First-principles data

1. zinc-blende gallium(III) phosphide (F-43m, cubic), Sb on the Ga site, charge +2, atom: P with 3 Ga at 2.41 Å and 1 Sb at 2.49 Å, 2.5 Å from the defect: PBEsol ΔSCF on r²SCAN geometries (remark: such values missed their lab check, which had only other elements; one k-point can split like atoms by about 0.3 eV) P 2p core-level shift relative to the perfect crystal 1.13 eV
2. 4H-SiC (P63mc), P on C's site next to a vacancy of Si, 4H polytype, charge -3, on the Si site with 4 C at 1.88 to 1.89 Å and the C site with 4 Si at 1.89 Å, atom: P with 3 Si at 2.18 Å, part of the defect: HSE06 ΔSCF on r²SCAN geometries (remark: such values missed their lab check, which had only other elements) P 2p XPS chemical shift vs. P on the Si site (q = +1) -5.37 eV